| Formula | Symmetry | Case | Functional | Calculated lowest direct bandgap [eV] | observed |
|---|---|---|---|---|---|
| CdZnIn₄O₈ | F4̄3m | at a pressure of 20 GPa | mBJ | 3.559 | - |
| Sr2Zr2OSe5 | Amm2 | at 1.5 GPa | HSE06@PBE | 0.920 | - |
| ordered Na₀.₅Li₂.₅Bi | P3m1 | - | GW (G0W0 from PBE) | 1.138 | - |
| Cu₂InAlO₄ | P3̄m1 | - | GW (G0W0 from PBE) | 2.603 | - |
| HfSSe | P3m1 | - | GW (G0W0 from PBE) | 2.381 | - |
| InS | - | free-standing 2D crystal, +3.2% in-plane uniaxial strain perpendicular to the shortest lattice vector | HSE06+D3(BJ)-ATM | 2.693 | - |
| CdZn₂Ga₂O₆ | R3m | - | HSE03 | 1.549 | - |
| tetragonal perovskite PbTiO₃ | - | uniaxial strain ∥ [110]: -0.75% | GW (G0W0 from PBE) | 4.492 | - |
| BaY₂HfO₆ | R32 | - | GGA-PBEsol | 2.633 | - |
| cubic CaTiO₃ | - | +1% biaxial strain parallel to (001) | GW (G0W0 from PBE) | 3.715 | unstrained CaTiO3 (orthorhombic perovskite, Pnma): smallest direct gap 3.5 eV (Gamma-Gamma, approximate) |
| SnGeSiS₆ | Cc | - | PBE0@PBE | 3.552 | - |
| YBiAl₂O₆ | P3̄m1 | - | HSE06@PBE | 3.727 | - |
| ordered Sn₀.₅Si₀.₅O₂ | R3̄m | - | PBE0@PBE | 4.268 | - |
| ordered HfS₀.₅Se₁.₅ | - | free-standing 2D crystal | HSE03 | 1.120 | - |
| perovskite YGaO₃ | Pnma | - | TPSS | 4.159 | - |
| InGaSSe | R3m | -3% uniaxial strain along [11-20] | r²SCAN+rVV10 | 1.509 | - |